Calculated properties

formula & space group & system & method & remark & specific surface energy [J/m²] \\
\hline
FeMn3 & No. 123 & (100) slab & r²SCAN & - & 2.12 \\
NaPF6 & No. 225 & (100) slab & r²SCAN & - & 0.13 \\
VSI & No. 11 & (10-2) slab & r2SCAN+rVV10 & - & 0.29 \\
Th2NdSb3Te & No. 9 & (010) slab & r2SCAN+rVV10 & - & 1.04 \\
Pd8Si & No. 139 & (411) slab & r²SCAN & - & 1.48 \\
B2S3 & No. 5 & (10-1) slab & r²SCAN & - & 0.32 \\
CaCl2 & No. 225 & (110) slab & r²SCAN & - & 0.28 \\
NaNiO2 & P3121 & (11-22) surface & r²SCAN & may be polar & 0.90 \\
CuTl3TeSe & No. 199 & (211) slab & r2SCAN+rVV10 & perhaps lowered by a distortion & 0.20 \\
Al2Mn & No. 15 & (13-2) slab & r²SCAN & - & 1.23 \\
Sn2InSb & No. 59 & (011) slab & r2SCAN+rVV10 & - & 0.68 \\
Ge2TcO6 & P-31m & (20-21) surface & r²SCAN & - & 1.62 \\
chalcopyrite SnCdAs2 & No. 122 & (001) slab & r2SCAN+rVV10 & - & 0.75 \\
SnNiTa & No. 216 & (210) slab, no spin & r²SCAN & - & 1.65 \\
InZn2LiTe4 & No. 121 & (101) slab & r²SCAN & - & 0.37 \\
MoC & No. 105 & (112) slab & r²SCAN & - & 3.50 \\